First-principles data

an O vacancy near the interface of amorphous HfO2 on monolayer WSe2 (4.2 Å into the amorphous HfO2 from interface 2, at a site bonded to 3 Hf) was studied in TASK (remark: one site in one model; one charge is only metastable; not converged with the cell's size; the same calculation in HSE06 missed its lab check), where its ε(+1/0) − E$_{VBM}$ (monolayer WSe$_2$) equals 1.51 eV.